At the r2SCAN level, tetragonal FePt$_2$Ni [P4/mmm, no. 123] (remark: not the ground state) shows an electronic density of states near the Fermi level (within about 0.2 eV) of 0.550 states/eV per atom, a Fermi velocity averaged over the Fermi surface of 4.462 10⁵ m/s, a spin polarisation near the Fermi level of -52.10 % and a maximum site-projected spin moment of 3.482 Bohr magnetons.

According to r²SCANh, monoclinic Rb$_2$SrCaBr$_6$ [P2$_1$/c, no. 14] has a computed energy band gap of 5.81 eV.

According to revTPSS, ScKH2F2 [R3m] has a computed energy band gap of 3.84 eV.

At the PBEsol level, rhombohedral MgInGaO$_4$ [R3m, no. 160] (at the lattice parameters of CdInGaO$_4$) shows a mean nearest-neighbour distance of 2.053 Å and a mean distance between the magnesium site and the 4 closest atoms of 2.055 Å.

At the Tersoff (force field) level, zinc-blende gallium arsenide ((110) in-plane biaxial strain of +1%) shows a lowest optical phonon frequency at Γ (imaginary shown as negative) of 342.1 cm-1.

At the PET-MAD-S 1.6 (machine-learned potential) level, anti-CdCl2-type caesium oxide [R-3m, no. 166] (under biaxial strain of +2.4% in the (0001) plane, other dimensions fixed) (remark: doubtful: it relaxed to a cell whose proportions differ from the given one's by over 8%) shows a lowest optical phonon frequency at Γ (imaginary shown as negative) of 52.45 cm-1.

According to PBE, L12 Pd3Fe [Pm-3m] has an electronic density of states near the Fermi level (within about 0.2 eV) of 0.832 states/eV per atom, a Fermi velocity averaged over the Fermi surface of 2.884 10⁵ m/s, a spin polarisation near the Fermi level of -49.53 % and a maximum site-projected spin moment of 3.264 Bohr magnetons. As measured, it has an ordered moment of 3 μB (for Fe, atomically ordered, neutron diffraction).

According to PBEsol, tetragonal HfTiSiGeO$_8$ [I-4m2, no. 119] (at the lattice parameters of HfZrSiGeO$_8$) has a mean nearest-neighbour distance of 1.774 Å and a mean distance between the titanium site and the 8 closest atoms of 2.150 Å.

At the WC level, a sheet of GeSb2Se2Te2 (remark: doubtful: the k-points may have missed a band edge, or a crossing of bands) shows an E$_{vac}$ − E$_{CBM}$ of 5.18 eV.

At the PBEsol level, Ge3Si5 [Cm] (+1.5% uniaxial strain along [100]) shows a unit cell dimension a of 13.12 Å, a b lattice parameter of 3.898 Å, a lattice constant c of 6.730 Å, a theoretical density of 3.513 g/cm3, a mean nearest-neighbour distance of 2.382 Å and a d$_{min}$(Si–first shell) of 2.373 Å.

According to LDA, ordered WS$_{0.5}$Se$_{0.5}$Te [P3m1, No. 156] (remark: doubtful: it includes the strain energy of another functional's geometry) has a heat of formation of -0.40 eV per atom.

According to HSE03, an atomically thin sheet of BiInS$_3$ has a computed smallest valence-to-conduction band gap at the same k-point of 1.319 eV.